DFT results

r2SCAN on HSE06 geometries gives a pair made of a hydrogen interstitial and nitrogen replacing oxygen (H_i–N_O) in theta-aluminium oxide (charge -1, spin 1/2, on the O site with 3 Al at a mean 1.83 Å, about Cs symmetry, nucleus: O with 3 Al at 1.79 to 1.86 Å, 2.39 Å from the atom with the most spin, mean of 2 alike) (remark: this charge is never the stable one; in a test radical the isotropic part was over 25% off the all-electron value) an isotropic part of the ¹⁷O hyperfine tensor of -69.3 MHz and a ¹⁷O dipolar hyperfine coupling T (A∥ = a_iso + 2T) of -4.72 MHz.
r2SCAN on HSE06 geometries predicts that In on Hf's site next to Si on Hf's site in monoclinic HfO2 [P21/c] (charge 0, spin 1/2, about C1 symmetry, nucleus: O with 1 Si at 1.73 Å and 1 Hf at 2.22 Å, with the most spin) (remark: a lower, rearranged state exists; in a test radical the isotropic part was over 25% off the all-electron value) has an isotropic part of the ¹⁷O hyperfine tensor of -91.7 MHz and a ¹⁷O dipolar hyperfine coupling T (A∥ = a_iso + 2T) of -79.8 MHz.
HSE predicts that a pair made of interstitial oxygen and zirconium replacing lanthanum (O_i–Zr_La) in hexagonal lanthanum(III) oxide (charge 0, spin 1/2, about Cs symmetry, nucleus: O with 1 O at 2.12 Å and 5 La at 2.42 to 2.99 Å, with the most spin) (remark: this charge is never the stable one) has an isotropic part of the ¹⁷O hyperfine tensor of -104 MHz, a ¹⁷O dipolar hyperfine coupling T (A∥ = a_iso + 2T) of -77.6 MHz, a ¹⁷O quadrupolar coupling constant C_Q of -7.96 MHz, an EFG asymmetry (V_xx − V_yy)/V_zz of 0.12, a spin density integrated over the atom's Voronoi cell of 0.499 electrons and a net s-electron spin within the atom's projector augmented-wave sphere of 0.016 electrons.
DD-PBE0 on HSE06 geometries predicts that a pair made of scandium replacing zirconium and lanthanum replacing zirconium (Sc_Zr–La_Zr) in m-zirconium oxide (charge -1, spin 1/2, about C1 symmetry, nucleus: O with 3 Zr at 2.05 to 2.15 Å, 4.91 Å from the atom with the most spin) (remark: this charge is never the stable one) has an isotropic part of the ¹⁷O hyperfine tensor of -2.80 MHz, a ¹⁷O dipolar hyperfine coupling T (A∥ = a_iso + 2T) of -2.82 MHz, a ¹⁷O quadrupolar coupling constant C_Q of -0.54 MHz and a spin density integrated over the atom's Voronoi cell of 0.016 electrons.